Calculated properties

| crystal | system | method | remark | result |
|---|---|---|---|---|
| clean (111) surface of copper | reaction HfCl4 → HfCl3* + Cl* at a full inhibitor layer of diethyl sulfide (bound by Et2S → C4H9S* + ½ H2; 2.7 per nm²), less one molecule per cell,, supercell area of 1.48 nm² | r2SCAN+rVV10 | the inhibitors move aside, over an unknown barrier | length of the reacting Hf–Cl bond in the transition-state structure 3.09 Å; length of the reacting Hf–Cu bond in the transition-state structure 2.92 Å; length of the reacting Cl–Cu bond in the transition-state structure 2.37 Å |
| clean (110) surface of tungsten | reaction HfCl4 → HfCl3* + Cl* at a full inhibitor layer of thiophene (bound by thiophene → C4H4S*; 2.7 per nm²), less one molecule per cell,, supercell area of 1.48 nm² | r2SCAN+rVV10 | an unconfirmed saddle | length of the reacting Hf–Cl bond in the transition-state structure 3.81 Å; length of the reacting Cl–W bond in the transition-state structure 2.85 Å |
| pristine TiN(100) | reaction HfCl4 → HfCl3* + Cl* at a full inhibitor layer of acetylacetone (enol) (bound by Hacac → C5H7O2* + ½ H2; 3.4 per nm²), less one molecule per cell,, supercell area of 1.78 nm² | r2SCAN+rVV10 | - | length of the reacting Hf–Cl bond in the transition-state structure 2.83 Å; length of the reacting Hf–N bond in the transition-state structure 2.34 Å; length of the reacting Cl–Ti bond in the transition-state structure 3.94 Å |
| bare Ru(0001) | reaction HfCl4 → HfCl3* + Cl* at a full inhibitor layer of benzaldehyde (bound by benzaldehyde → C7H5O* + ½ H2; 2.5 per nm²), 1.57 nm² cell | r2SCAN+rVV10 | the inhibitors move aside, over an unknown barrier | length of the reacting Hf–Cl bond in the transition-state structure 3.23 Å; length of the reacting Cl–Ru bond in the transition-state structure 2.41 Å |
| amorphous RuO2 film on Ru(0001) bearing 3.8 OH/nm² (model of the native oxide on Ru) | reaction HfCl4 → HfCl3* + Cl* at a full inhibitor layer of bis(dimethylamino)dimethylsilane (bound by SiMe2(NMe2)2 + H* → SiC4H12N* + C2H7N; 1.9 per nm²), less one molecule per cell,, supercell area of 1.57 nm² | r2SCAN+rVV10 | one patch of a glass that a learned potential made | length of the reacting Hf–Cl bond in the transition-state structure 2.79 Å; length of the reacting Hf–O bond in the transition-state structure 3.29 Å; length of the reacting Cl–Ru bond in the transition-state structure 3.32 Å |
| clean (0001) surface of cobalt | reaction HfCl4 → HfCl3* + Cl* at a full inhibitor layer of bis(dimethylamino)dimethylsilane (bound by SiMe2(NMe2)2 → SiC6H17N2* + ½ H2; 0.7 per nm²), supercell area of 1.47 nm² | r2SCAN+rVV10 | - | length of the reacting Hf–Cl bond in the transition-state structure 3.74 Å; length of the reacting Cl–Co bond in the transition-state structure 3.02 Å |
| clean (010) surface of orthorhombic NiSi (Pnma, b < a and b < c) | reaction HfCl4 → HfCl3* + Cl* at a full inhibitor layer of butanethiol (bound by BuSH → C4H9S* + H*; 4.4 per nm²), less one molecule per cell,, supercell area of 1.13 nm² | r2SCAN+rVV10 | other bonds change too; the reference layer relaxed to a lower form; the slab has a lower form | length of the reacting Hf–Cl bond in the transition-state structure 3.36 Å; length of the reacting Hf–Si bond in the transition-state structure 2.82 Å; length of the reacting Cl–Si bond in the transition-state structure 3.28 Å |